Relaxed structures from a DFT study of interstitial He at the 30° Shockley partial in Ge (Fd-3m)

They can include metastable forms and reference structures, such as a clean host or a free molecule. Learned potentials proposed many of the starting structures, and made any amorphous part.

The defect in the dipole's cell (Ge576He), relaxed in r2SCAN:
577
Lattice="21.4749 -19.7064 0.976 20.3655 19.7064 -0.8394 0 0 16.0607" pbc="T T T"
Ge 12.515 9.423 -0.338
Ge 28.772 10.251 -0.281
Ge 17.225 6.144 -0.163
Ge 26.495 6.959 -0.193
Ge 26.473 9.409 -0.199
Ge 14.854 10.235 -0.215
Ge 14.881 12.705 -0.189
Ge 21.942 2.859 -0.056
Ge 17.279 3.686 -0.096
Ge 24.245 3.684 -0.084
Ge 24.189 6.138 -0.138
Ge 19.547 6.957 -0.135
Ge 19.527 9.416 -0.149
Ge 21.847 10.232 -0.146
Ge 21.854 12.691 -0.113
Ge 17.221 13.516 -0.122
Ge 24.169 13.512 -0.142
Ge 24.206 15.969 -0.074
Ge 17.282 15.977 -0.042
Ge 19.622 16.807 -0.019
Ge 19.745 -0.418 0.084
Ge 15.199 0.404 0.071
Ge 22.044 0.403 0.06
Ge 12.934 -0.431 0.153
Ge 12.97 -2.902 0.286
Ge 26.889 -2.865 0.264
Ge 29.329 -6.946 0.423
Ge 10.748 -6.304 0.46
Ge 31.664 -6.086 0.524
Ge 10.741 -3.898 0.459
Ge 31.667 -3.587 0.462
Ge 8.411 -7.024 0.585
Ge 6.142 -2.896 0.703
Ge 34.043 -2.833 0.888
Ge 6.204 -0.411 0.879
Ge 3.948 0.427 0.979
Ge 41.293 -0.426 1.114
Ge 39.008 0.416 1.176
Ge 4.233 2.886 1.205
Ge 6.603 3.687 1.283
Ge 34.294 -0.393 1.4
Ge 6.648 6.155 1.369
Ge 34.563 3.765 1.501
Ge 34.586 6.204 1.543
Ge 8.997 6.94 1.579
Ge 11.347 10.271 1.64
Ge 32.26 2.993 1.731
Ge 13.712 6.136 1.746
Ge 29.959 7.007 1.67
Ge 29.944 9.446 1.694
Ge 9.6 -0.655 1.794
Ge 11.434 2.809 1.753
Ge 13.754 3.67 1.831
Ge 27.667 6.151 1.802
Ge 16.041 6.958 1.827
Ge 16.03 9.422 1.807
Ge 25.315 10.225 1.818
Ge 25.314 12.675 1.845
Ge 18.458 2.861 1.936
Ge 25.419 2.865 1.923
Ge 20.771 3.679 1.94
Ge 27.713 3.697 1.855
Ge 20.713 6.136 1.882
Ge 23.026 6.954 1.87
Ge 23.003 9.408 1.858
Ge 18.359 10.236 1.855
Ge 18.376 12.698 1.888
Ge 20.703 13.517 1.904
Ge 30.109 -0.387 2.011
Ge 25.553 0.409 2.013
Ge 20.754 15.975 1.98
Ge 23.077 16.806 1.959
Ge 16.286 -0.421 2.132
Ge 23.253 -0.419 2.056
Ge 11.749 0.382 2.133
Ge 18.585 0.407 2.089
Ge 18.764 -16.817 2.196
Ge 21.087 -15.987 2.174
Ge 21.138 -13.528 2.249
Ge 21.068 -3.691 2.207
Ge 16.421 -2.877 2.224
Ge 23.38 -2.873 2.211
Ge 16.527 -12.689 2.308
Ge 23.465 -12.709 2.264
Ge 16.526 -10.239 2.333
Ge 23.481 -10.247 2.296
Ge 18.837 -9.421 2.293
Ge 25.81 -9.433 2.343
Ge 18.813 -6.966 2.279
Ge 25.799 -6.968 2.321
Ge 14.173 -6.167 2.347
Ge 21.126 -6.147 2.267
Ge 14.129 -3.713 2.291
Ge 28.086 -3.679 2.316
Ge 28.128 -6.145 2.403
Ge 9.582 -3.012 2.434
Ge 30.406 -2.816 2.396
Ge 32.261 0.638 2.415
Ge 30.493 -10.279 2.509
Ge 11.897 -9.463 2.457
Ge 11.882 -7.024 2.48
Ge 32.843 -6.948 2.57
Ge 7.256 -6.219 2.612
Ge 7.277 -3.78 2.656
Ge 35.194 -6.167 2.786
Ge 7.579 0.374 2.803
Ge 35.241 -3.7 2.875
Ge 37.611 -2.898 2.952
Ge 2.832 -0.427 2.979
Ge 0.548 0.415 3.042
Ge 37.909 -0.442 3.186
Ge 35.659 0.398 3.308
Ge 7.801 2.823 3.272
Ge 35.702 2.886 3.455
Ge 10.176 6.08 3.624
Ge 33.43 7.01 3.569
Ge 10.172 3.583 3.686
Ge 31.098 3.885 3.696
Ge 31.093 6.291 3.692
Ge 12.511 6.938 3.725
Ge 12.515 9.424 3.678
Ge 28.789 10.235 3.732
Ge 26.506 6.965 3.819
Ge 26.479 9.416 3.814
Ge 14.853 10.239 3.803
Ge 14.875 12.711 3.833
Ge 14.949 2.853 3.883
Ge 28.869 2.889 3.862
Ge 17.271 3.678 3.922
Ge 24.253 3.682 3.928
Ge 17.218 6.138 3.853
Ge 24.199 6.138 3.874
Ge 19.541 6.955 3.88
Ge 19.526 9.414 3.865
Ge 21.846 10.233 3.869
Ge 21.861 12.693 3.899
Ge 17.216 13.516 3.901
Ge 24.179 13.513 3.87
Ge 24.227 15.972 3.936
Ge 28.907 0.418 3.986
Ge 21.95 2.861 3.957
Ge 17.27 15.978 3.986
Ge 19.608 16.806 4.004
Ge 19.794 -0.415 4.086
Ge 26.642 -0.415 4.073
Ge 15.073 0.4 4.12
Ge 22.092 0.406 4.06
Ge 22.22 -16.818 4.174
Ge 17.638 -15.98 4.231
Ge 24.56 -15.988 4.197
Ge 17.594 -3.697 4.232
Ge 24.56 -3.697 4.243
Ge 19.896 -2.871 4.203
Ge 12.766 -0.457 4.231
Ge 17.673 -13.523 4.296
Ge 24.62 -13.527 4.276
Ge 19.988 -12.703 4.267
Ge 26.96 -12.715 4.341
Ge 19.994 -10.244 4.297
Ge 22.314 -9.427 4.3
Ge 15.346 -6.973 4.342
Ge 22.293 -6.969 4.284
Ge 17.651 -6.15 4.287
Ge 24.614 -6.155 4.312
Ge 12.971 -2.904 4.308
Ge 26.874 -2.864 4.282
Ge 13.069 -10.266 4.433
Ge 26.986 -10.245 4.365
Ge 15.368 -9.423 4.351
Ge 29.335 -6.948 4.438
Ge 29.326 -9.432 4.487
Ge 10.7 -6.175 4.485
Ge 31.674 -6.094 4.537
Ge 10.683 -3.712 4.492
Ge 31.687 -3.6 4.472
Ge 8.407 -7.024 4.601
Ge 6.186 -2.926 4.709
Ge 6.401 -0.459 4.825
Ge 34.077 -2.856 4.882
Ge 4.099 0.406 4.943
Ge 32.313 0.639 4.957
Ge 41.237 -0.428 5.178
Ge 4.255 2.876 5.208
Ge 34.452 -0.424 5.277
Ge 38.954 0.413 5.255
Ge 6.617 3.678 5.278
Ge 6.657 6.149 5.373
Ge 34.588 3.777 5.482
Ge 32.291 2.996 5.606
Ge 34.593 6.213 5.551
Ge 9.003 6.939 5.59
Ge 29.952 7.019 5.737
Ge 29.942 9.454 5.737
Ge 11.346 10.271 5.656
Ge 11.403 2.792 5.783
Ge 13.701 6.124 5.766
Ge 27.66 6.157 5.825
Ge 16.034 6.949 5.844
Ge 16.028 9.415 5.821
Ge 25.313 10.223 5.833
Ge 30.257 -0.37 5.92
Ge 18.462 2.862 5.948
Ge 25.411 2.867 5.946
Ge 13.737 3.652 5.851
Ge 27.703 3.704 5.865
Ge 20.715 6.137 5.893
Ge 23.028 6.953 5.88
Ge 23.002 9.407 5.871
Ge 18.359 10.23 5.87
Ge 18.382 12.691 5.901
Ge 25.308 12.672 5.866
Ge 20.708 13.514 5.916
Ge 20.773 3.681 5.952
Ge 20.763 15.973 5.989
Ge 23.089 16.806 5.965
Ge 16.323 -0.422 6.097
Ge 23.223 -0.419 6.103
Ge 18.612 0.408 6.07
Ge 25.512 0.411 6.075
Ge 18.757 -16.818 6.222
Ge 21.082 -15.985 6.198
Ge 21.064 -3.692 6.225
Ge 16.426 -2.878 6.231
Ge 23.375 -2.873 6.228
Ge 21.135 -13.526 6.268
Ge 16.533 -12.684 6.318
Ge 23.461 -12.703 6.283
Ge 16.527 -10.235 6.348
Ge 23.481 -10.241 6.312
Ge 18.838 -9.419 6.31
Ge 18.811 -6.965 6.299
Ge 25.805 -6.96 6.336
Ge 21.123 -6.148 6.285
Ge 14.135 -3.715 6.312
Ge 28.101 -3.663 6.326
Ge 11.574 0.356 6.256
Ge 11.897 -9.465 6.444
Ge 25.812 -9.426 6.361
Ge 11.887 -7.029 6.443
Ge 14.178 -6.169 6.354
Ge 28.138 -6.134 6.413
Ge 30.435 -2.804 6.396
Ge 30.494 -10.281 6.524
Ge 32.838 -6.949 6.59
Ge 7.248 -6.225 6.633
Ge 9.549 -3.001 6.583
Ge 7.255 -3.788 6.704
Ge 35.184 -6.16 6.811
Ge 35.226 -3.69 6.908
Ge 2.903 -0.426 6.939
Ge 7.392 0.412 6.928
Ge 37.588 -2.888 6.978
Ge 0.619 0.415 7.015
Ge 37.751 -0.419 7.245
Ge 9.529 -0.649 7.258
Ge 7.764 2.845 7.306
Ge 35.451 0.445 7.37
Ge 35.658 2.913 7.477
Ge 10.167 6.084 7.643
Ge 33.432 7.011 7.582
Ge 10.154 3.59 7.707
Ge 31.153 3.708 7.688
Ge 31.137 6.168 7.696
Ge 12.506 6.938 7.742
Ge 12.515 9.422 7.692
Ge 28.771 10.254 7.749
Ge 26.493 6.962 7.837
Ge 26.472 9.411 7.831
Ge 14.855 10.234 7.816
Ge 14.882 12.705 7.842
Ge 29.063 0.444 7.937
Ge 14.964 2.853 7.895
Ge 28.867 2.893 7.868
Ge 17.279 3.685 7.935
Ge 24.242 3.685 7.945
Ge 17.225 6.144 7.867
Ge 24.187 6.139 7.891
Ge 19.547 6.957 7.895
Ge 19.527 9.415 7.882
Ge 21.847 10.232 7.885
Ge 21.854 12.691 7.917
Ge 17.222 13.515 7.908
Ge 24.17 13.511 7.889
Ge 21.94 2.859 7.974
Ge 17.282 15.976 7.989
Ge 24.207 15.969 7.957
Ge 19.622 16.807 8.012
Ge 19.742 -0.418 8.113
Ge 26.757 -0.412 8.054
Ge 15.199 0.404 8.102
Ge 22.04 0.403 8.087
Ge 22.237 -16.818 8.183
Ge 17.616 -15.984 8.25
Ge 24.575 -15.99 8.201
Ge 17.585 -3.694 8.249
Ge 19.887 -2.872 8.22
Ge 12.935 -0.431 8.183
Ge 17.662 -13.525 8.313
Ge 24.627 -13.528 8.284
Ge 19.981 -12.704 8.285
Ge 19.994 -10.245 8.313
Ge 22.314 -9.426 8.316
Ge 22.298 -6.966 8.299
Ge 17.639 -6.15 8.305
Ge 24.62 -6.15 8.326
Ge 24.565 -3.689 8.255
Ge 12.97 -2.902 8.317
Ge 26.887 -2.864 8.294
Ge 26.967 -12.723 8.351
Ge 26.988 -10.251 8.379
Ge 13.051 -10.248 8.449
Ge 15.361 -9.429 8.367
Ge 15.334 -6.979 8.36
Ge 29.325 -9.433 8.501
Ge 29.329 -6.948 8.454
Ge 10.748 -6.304 8.491
Ge 10.741 -3.897 8.49
Ge 31.668 -3.595 8.493
Ge 8.41 -7.022 8.615
Ge 31.664 -6.091 8.556
Ge 6.143 -2.897 8.734
Ge 34.04 -2.835 8.912
Ge 6.205 -0.411 8.911
Ge 3.949 0.427 9.011
Ge 41.296 -0.427 9.147
Ge 39.012 0.415 9.21
Ge 4.234 2.886 9.236
Ge 6.603 3.687 9.314
Ge 34.269 -0.388 9.385
Ge 6.648 6.154 9.399
Ge 34.564 3.767 9.527
Ge 34.585 6.206 9.571
Ge 8.997 6.94 9.61
Ge 32.256 3.006 9.74
Ge 29.955 7.014 9.7
Ge 29.942 9.451 9.725
Ge 11.347 10.269 9.67
Ge 9.601 -0.655 9.825
Ge 11.435 2.809 9.783
Ge 13.713 6.136 9.777
Ge 27.664 6.156 9.832
Ge 16.03 9.422 9.838
Ge 25.315 10.225 9.849
Ge 13.755 3.67 9.861
Ge 27.706 3.702 9.883
Ge 20.713 6.136 9.912
Ge 16.041 6.958 9.858
Ge 23.026 6.954 9.901
Ge 23.003 9.408 9.889
Ge 18.36 10.236 9.886
Ge 18.376 12.697 9.919
Ge 25.315 12.675 9.876
Ge 20.703 13.516 9.935
Ge 30.086 -0.395 10.026
Ge 25.54 0.41 10.038
Ge 18.458 2.861 9.967
Ge 25.414 2.866 9.952
Ge 20.77 3.679 9.971
Ge 20.754 15.975 10.011
Ge 23.077 16.805 9.99
Ge 23.244 -0.419 10.084
Ge 18.586 0.407 10.12
Ge 18.766 -16.818 10.227
Ge 21.088 -15.987 10.205
Ge 21.066 -3.692 10.237
Ge 23.378 -2.873 10.24
Ge 16.286 -0.421 10.163
Ge 11.749 0.382 10.164
Ge 21.139 -13.528 10.28
Ge 16.526 -12.688 10.338
Ge 23.465 -12.709 10.295
Ge 23.481 -10.247 10.326
Ge 18.837 -9.42 10.323
Ge 18.812 -6.966 10.309
Ge 21.125 -6.148 10.297
Ge 14.129 -3.712 10.322
Ge 28.083 -3.681 10.346
Ge 16.421 -2.877 10.255
Ge 16.525 -10.238 10.363
Ge 25.81 -9.433 10.373
Ge 25.798 -6.969 10.352
Ge 14.173 -6.166 10.377
Ge 28.127 -6.147 10.433
Ge 30.404 -2.821 10.423
Ge 32.236 0.646 10.355
Ge 30.493 -10.28 10.54
Ge 11.896 -9.462 10.488
Ge 11.882 -7.023 10.511
Ge 9.582 -3.012 10.464
Ge 32.843 -6.951 10.6
Ge 7.256 -6.219 10.643
Ge 7.278 -3.78 10.687
Ge 35.192 -6.165 10.815
Ge 7.58 0.374 10.834
Ge 35.238 -3.697 10.903
Ge 37.608 -2.898 10.981
Ge 2.832 -0.428 11.011
Ge 0.548 0.415 11.074
Ge 37.891 -0.439 11.21
Ge 35.634 0.396 11.317
Ge 7.801 2.822 11.303
Ge 35.697 2.883 11.482
Ge 33.429 7.009 11.599
Ge 10.173 3.583 11.716
Ge 31.094 3.887 11.713
Ge 10.176 6.08 11.654
Ge 31.09 6.293 11.719
Ge 12.515 9.423 11.709
Ge 12.511 6.938 11.756
Ge 26.479 9.417 11.845
Ge 14.852 10.241 11.833
Ge 28.789 10.235 11.765
Ge 14.949 2.853 11.914
Ge 28.864 2.891 11.886
Ge 17.218 6.138 11.884
Ge 24.199 6.138 11.905
Ge 19.541 6.955 11.911
Ge 26.505 6.966 11.85
Ge 19.526 9.414 11.896
Ge 21.846 10.233 11.9
Ge 14.874 12.713 11.863
Ge 21.861 12.692 11.93
Ge 17.215 13.517 11.931
Ge 24.18 13.513 11.901
Ge 28.884 0.42 11.994
Ge 21.95 2.861 11.988
Ge 17.272 3.678 11.953
Ge 24.253 3.682 11.96
Ge 17.268 15.979 12.015
Ge 24.227 15.972 11.966
Ge 19.606 16.807 12.034
Ge 19.794 -0.415 12.117
Ge 26.625 -0.417 12.097
Ge 22.092 0.406 12.093
Ge 22.22 -16.819 12.205
Ge 24.56 -15.988 12.228
Ge 19.896 -2.871 12.234
Ge 15.074 0.4 12.151
Ge 17.634 -15.982 12.259
Ge 17.671 -13.525 12.326
Ge 24.62 -13.527 12.306
Ge 19.986 -12.704 12.297
Ge 19.993 -10.245 12.327
Ge 22.313 -9.428 12.33
Ge 22.291 -6.97 12.315
Ge 17.651 -6.151 12.318
Ge 24.613 -6.156 12.342
Ge 17.594 -3.697 12.262
Ge 24.557 -3.698 12.272
Ge 12.971 -2.904 12.339
Ge 26.871 -2.865 12.311
Ge 12.767 -0.457 12.262
Ge 26.959 -12.716 12.372
Ge 26.985 -10.246 12.396
Ge 15.367 -9.424 12.381
Ge 15.345 -6.974 12.372
Ge 13.068 -10.266 12.463
Ge 29.325 -9.433 12.518
Ge 29.334 -6.949 12.468
Ge 10.7 -6.175 12.516
Ge 10.684 -3.712 12.522
Ge 31.687 -3.603 12.5
Ge 8.407 -7.024 12.633
Ge 31.673 -6.096 12.566
Ge 6.186 -2.927 12.74
Ge 34.074 -2.853 12.91
Ge 6.401 -0.46 12.856
Ge 32.291 0.634 12.898
Ge 4.099 0.406 12.974
Ge 41.227 -0.427 13.206
Ge 4.255 2.876 13.239
Ge 34.429 -0.418 13.294
Ge 38.941 0.413 13.28
Ge 6.617 3.678 13.308
Ge 6.657 6.149 13.403
Ge 34.581 3.77 13.509
Ge 32.283 2.984 13.613
Ge 34.59 6.207 13.58
Ge 9.003 6.939 13.62
Ge 11.346 10.272 13.686
Ge 11.403 2.792 13.813
Ge 13.701 6.124 13.797
Ge 29.954 7.013 13.769
Ge 29.944 9.45 13.769
Ge 30.236 -0.374 13.906
Ge 13.737 3.652 13.882
Ge 27.706 3.701 13.896
Ge 20.716 6.136 13.924
Ge 27.662 6.155 13.855
Ge 16.034 6.95 13.874
Ge 23.028 6.953 13.911
Ge 16.028 9.416 13.851
Ge 23.002 9.407 13.902
Ge 18.359 10.23 13.9
Ge 25.313 10.222 13.865
Ge 18.381 12.692 13.93
Ge 25.309 12.671 13.897
Ge 20.707 13.515 13.946
Ge 18.463 2.862 13.979
Ge 25.414 2.866 13.977
Ge 20.774 3.68 13.983
Ge 20.762 15.974 14.018
Ge 23.088 16.807 13.995
Ge 16.324 -0.423 14.128
Ge 23.225 -0.419 14.136
Ge 18.613 0.408 14.102
Ge 25.516 0.41 14.109
Ge 21.078 -15.986 14.228
Ge 18.752 -16.819 14.251
Ge 21.133 -13.527 14.299
Ge 16.53 -12.687 14.347
Ge 23.46 -12.703 14.314
Ge 23.481 -10.242 14.342
Ge 18.837 -9.42 14.34
Ge 18.81 -6.966 14.329
Ge 21.123 -6.149 14.316
Ge 14.135 -3.716 14.343
Ge 21.064 -3.692 14.256
Ge 16.426 -2.878 14.261
Ge 23.375 -2.874 14.259
Ge 11.574 0.356 14.286
Ge 16.526 -10.237 14.378
Ge 25.812 -9.427 14.391
Ge 25.805 -6.961 14.366
Ge 14.178 -6.17 14.385
Ge 28.137 -6.135 14.443
Ge 28.099 -3.663 14.355
Ge 30.431 -2.802 14.418
Ge 11.897 -9.467 14.475
Ge 11.887 -7.03 14.474
Ge 30.494 -10.281 14.554
Ge 32.838 -6.948 14.62
Ge 9.549 -3.001 14.614
Ge 7.248 -6.225 14.664
Ge 7.255 -3.788 14.735
Ge 35.183 -6.157 14.841
Ge 35.224 -3.686 14.938
Ge 37.586 -2.888 15.008
Ge 2.9 -0.425 14.968
Ge 0.614 0.416 15.042
Ge 7.392 0.412 14.958
Ge 9.529 -0.649 15.288
Ge 37.738 -0.418 15.273
Ge 7.765 2.845 15.336
Ge 35.436 0.441 15.407
Ge 35.651 2.91 15.507
Ge 33.434 7.008 15.613
He 32.28 0.678 15.684
Ge 10.154 3.59 15.738
Ge 31.162 3.693 15.721
Ge 10.167 6.085 15.674
Ge 31.142 6.156 15.728
Ge 12.505 6.939 15.772
Ge 14.964 2.852 15.925
Ge 28.872 2.887 15.898
Ge 29.079 0.438 15.961
Ge 26.77 -0.413 16.087
Ge 22.235 -16.818 16.212
Ge 24.573 -15.99 16.231
Ge 17.611 -15.985 16.28
Ge 17.66 -13.526 16.343
Ge 24.626 -13.528 16.314
Ge 19.979 -12.705 16.315
Ge 19.994 -10.246 16.343
Ge 22.314 -9.426 16.347
Ge 22.298 -6.966 16.329
Ge 17.639 -6.151 16.335
Ge 17.585 -3.695 16.279
Ge 24.567 -3.69 16.286
Ge 19.888 -2.873 16.251
Ge 26.967 -12.723 16.381
Ge 26.988 -10.25 16.409
Ge 15.361 -9.431 16.397
Ge 15.334 -6.98 16.391
Ge 24.621 -6.15 16.357
Ge 13.051 -10.25 16.479
Ge 29.325 -9.432 16.532
